At the PBEsol level, Ag2ZnGeTe2Se2 (P1) shows a bulk modulus K of 52 GPa.
At the HSE06 level, Pb4MgS5 (R-3m) shows a calculated band gap Eg of 0.78 eV.
At the r²SCAN level, LuGaF6 (R-3) shows an atomic volume of 14.5 Å³/atom.
At the PBEsol level, Ga2Al2BN5 (Imm2) shows a bulk modulus K of 218 GPa.